First-principles data

According to r2SCAN on r2SCAN+rVV10 geometries, a surface Pt atom (bonded to 9 Pt, and to W of the adsorbate; 0.1 Å above the adsorbate-free surface's top heavy atom; one of 3 alike) beside the adsorbed product of the step WCl4* → WCl3* + Cl* (earlier: WCl5 dissociates at its bond to Cl) on clean Pt(111) surface (θ = 0.94 nm⁻²) (remark: the program warned about the relaxation's electronic state; the product may have lower forms) has a ground-state Bader charge of Pt of -0.16 e, a final-state Bader charge of Pt, including the core-hole charge of -0.10 e and a range of initial-state Pt 4f7/2 core-level shifts among like atoms (max − min) of 0.06 eV.

At the r2SCAN level, Pt migration by the vacancy mechanism in TiSi2 (Cmcm) (on Ti's site, paired with a vacancy of Ti, axes a < c < b) shows a net atomic charge of Pt from Bader analysis, lowest-energy state of -1.59 e, a local magnetic moment on Pt in the most stable configuration of 0 Bohr magnetons, a ground-state relaxation volume of 0.4 Å^3, a shortest Pt–Si interatomic distance in the most stable configuration of 2.35 Å and a shortest Pt–Ti interatomic distance in the most stable configuration of 2.98 Å.

At the r2SCAN level, an interstitial Pt solute atom in hydrogen-containing amorphous silicon nitride (SiN:H, 20% H) (q = +4, average of the lowest-energy sites of the cells) (remark: the glass is a bond-switching model; charge or spin leaves the guest in some cells; the guest binds to a flaw of the glass in some cells) shows a Pt Bader charge of 0.19 e and a total magnetic moment of 0.0 Bohr magnetons.

At the r2SCAN level, Pt_W substitutional defect in amorphous W64B20N16 (mean value over the sites sampled) (remark: a learned potential made the glass) shows a Pt Bader charge of -0.82 e, a volume enclosed by the zero-flux surfaces around Pt of 17.3 Å^3, a magnetic moment of the platinum atom, m(Pt) of 0 Bohr magnetons and a d_min(Pt–X), X = any neighbouring atom of 2.27 Å.

At the r2SCAN level, interstitial Pt diffusion in tetragonal IrO2 (P4_2/mnm, tetragonal) (remark: a structure wasn't relaxed in its final electronic state) shows a net atomic charge of Pt from Bader analysis, lowest-energy state of 0.69 e, a local magnetic moment on Pt in the most stable configuration of 0 Bohr magnetons, a ground-state relaxation volume of 13.1 Å^3, a shortest Pt–O interatomic distance in the most stable configuration of 1.95 Å and a shortest Pt–Ir interatomic distance in the most stable configuration of 2.45 Å.